Computed values

Calculations on a VNiF(11-20) slab [R3m] (film 5.2 angstroms in thickness) with PBE yield an electronic density of states near the Fermi level (within about 0.2 eV) of 0.783 states/eV per atom.